First-principles data

At the PBEsol on HSE06 geometries level, the model's 2 As atoms bonded to two Ga, one As and one H in the GaAs in a stack of Al2O3 on As-terminated GaAs(001) (remark: atoms' shifts narrowly missed their lab check; one small model of the interface) shows a site-averaged As 3d XPS binding energy shift from the mean peak position inside the GaAs (initial-state approximation) of 0.78 eV, a min ΔEB(As 3d, initial state) relative to the GaAs interior mean of 0.68 eV and a max ΔBE(As 3d), initial state only, vs. the mean line inside the GaAs of 0.87 eV. According to PBEsol on HSE06 geometries, the model's 2 As atoms bonded to two Al, one Ga and one In in the In0.5Ga0.5As in a stack of Al2O3/In0.5Ga0.5As(001) stack (As-terminated substrate) (remark: atoms' shifts narrowly missed their lab check; one small model of the interface; the alloy is an ordered stand-in) has a site-averaged As 3d XPS binding energy shift from the mean peak position inside the In0.5Ga0.5As (initial-state approximation) of 0.03 eV, a min ΔEB(As 3d, initial state) relative to the In0.5Ga0.5As interior mean of -0.16 eV and a max ΔBE(As 3d), initial state only, vs. the mean line inside the In0.5Ga0.5As of 0.22 eV.